Calculated properties

tetragonal Ti-W-Cu compound TiW2Cu (space group P4mm, No. 99); RPA@r²SCAN; heat of formation 0.13 eV/atom
tetragonal ordered Ba0.5Ca0.5O (space group P4/mmm, No. 123); HSE; heat of formation -2.58 eV/atom
triclinic Fe2As2TeSe (space group P-1, No. 2); LDA (remark: doubtful: it includes the strain energy of another functional's geometry); heat of formation -0.43 eV/atom
monoclinic strontium calcium yttrium oxide SrCaY2O8 (space group Cm, No. 8); r²SCAN; heat of formation -2.57 eV/atom
trigonal Sn3ZrS7Te (space group P3m1, No. 156); r²SCAN+rVV10; heat of formation -0.81 eV/atom
tetragonal cadmium hafnium nitride CdHfN2 (space group I4_1/amd, No. 141); LDA (remark: doubtful: it includes the strain energy of another functional's geometry); heat of formation -0.98 eV/atom
Nb3TiC2Sn2 (space group P3m1); GGA-PBEsol; heat of formation -0.61 eV/atom
Hf2RhCu3Al2 (space group P3m1); LDA (remark: doubtful: it includes the strain energy of another functional's geometry); heat of formation -0.49 eV/atom
monoclinic chromium hafnium niobium nitride CrHf2NbN4 (space group C2/m, No. 12); GGA-PBEsol; heat of formation -1.40 eV/atom
cinnabar (mercury sulfide); PET-OMAD-S (machine-learned potential) (remark: doubtful: it includes the strain energy of another functional's geometry); heat of formation -0.19 eV/atom; vs experimental value: formation enthalpy -58.16 kJ/mol, or -0.3014 eV/atom (298 K, red form)
orthorhombic Ba4SbI5 (space group Immm, No. 71); GGA-PBEsol; heat of formation -1.79 eV/atom
rhombohedral magnesium mercury zinc telluride Mg2Hg3Zn2Te7 (space group R3m, No. 160); GGA-PBEsol; heat of formation -0.39 eV/atom
tetragonal V-Ni compound VNi (space group P4/nmm, No. 129); r²SCAN; heat of formation -0.17 eV/atom
Pb3AsO4F3 (space group P1); GGA-PBEsol; heat of formation -1.72 eV/atom
tetragonal Ba-Sr-Pb compound BaSrPb (space group P4/nmm, No. 129); N12; heat of formation -0.36 eV/atom
TaIrNi2 (space group P4/mmm); HSE; heat of formation -0.47 eV/atom
orthorhombic GaAlIn2P2As2 (space group Ima2, No. 46); r²SCAN; heat of formation -0.45 eV/atom
ZrCrSb (space group Pnma); HSE; heat of formation -0.54 eV/atom
tetragonal Ag-Co-Al compound AgCo3Al4 (space group P4/mmm, No. 123); PET-OMat-S (machine-learned potential); heat of formation -0.47 eV/atom
rhombohedral potassium tantalum bismuth selenide K2TaBiSe6 (space group R3, No. 146); GGA-PBEsol (remark: doubtful: the cells may differ in a second way, such as a distortion that only some of them made, so their differences needn't come from the stated change); heat of formation -0.55 eV/atom
orthorhombic nickel platinum silicide NiPtSi2 (space group Pmc2_1, No. 26); GGA-PBEsol; heat of formation -0.66 eV/atom
cubic Ta-Nb compound TaNb2 (space group Fd-3m, No. 227); GGA-PBEsol; heat of formation 0.12 eV/atom
Y2Bi4O9 (space group C2/m); r²SCAN; heat of formation -2.14 eV/atom
CaSiS3 (space group Pm-3m); r²SCAN+D3(BJ)-ATM; heat of formation -0.98 eV/atom
rhombohedral Hg3MgSTe3 (space group R3m, No. 160); PBEsol+D3(BJ)+SOC (remark: doubtful: it includes the strain energy of another functional's geometry); heat of formation -0.23 eV/atom
tetragonal magnesium tin oxide MgSn3O4 (space group P4mm, No. 99); r²SCAN+rVV10; heat of formation -1.71 eV/atom
cubic beryllium iron silicide Be4FeSi (space group F-43m, No. 216); BEEF-vdW; heat of formation -0.22 eV/atom
rock-salt HfN (space group Fm-3m); revTPSS; heat of formation -1.87 eV/atom; vs experimental value: formation enthalpy -88.2 kcal/mol (B1, 298 K)
tetragonal divanadium phosphide (space group I4/mcm, No. 140); r²SCAN; heat of formation -0.72 eV/atom
orthorhombic strontium lead hafnium oxide SrPbHf2O6 (space group Imm2, No. 44); AM05 (remark: doubtful: it includes the strain energy of another functional's geometry); heat of formation -3.03 eV/atom
monoclinic Mn-Co-Pd-Au compound MnCoPdAu6 (space group Cm, No. 8); r²SCAN+rVV10 (remark: doubtful: it includes the strain energy of another functional's geometry); heat of formation -0.10 eV/atom
monoclinic strontium tantalum fluoride SrTaF7 (space group P2_1/m, No. 11); r²SCAN; heat of formation -3.82 eV/atom